DFT results

| Formula | Symmetry | Case | Theory | Remark | Result |
|---|---|---|---|---|---|
| Ni2PtS6 | C2/m | (20-1) surface, ending in 3 S over Ni2Pt | r2SCAN+rVV10 | - | cleavage energy 22.4 meV/Å²; tensile surface stress averaged over directions 0.1 N/m |
| HfZrO4 | P-1 | interstitial Hf | r2SCAN with HSE06 band edges | further charges may be stable | zero phonon line (hole capture at charge +3) 3.03 eV; relaxation energy (hole capture at charge +3) 0.83 eV; emission peak if radiative (hole capture at charge +3) 2.19 eV; emission width at 300 K (hole capture at charge +3) 0.59 eV |
| Bi$_2$Ca$_6$AsP | P2$_1$/c, monoclinic | O$_{Bi}$ defect | r2SCAN+rVV10 with HSE06 band edges | - | unpaired electrons (charge +1) 0.00; unpaired electrons (charge 0) 1 |
| Ni$_4$Ta$_5$P$_4$ | I4/m, tetragonal | - | r2SCAN | - | formation energy -0.8 eV per atom |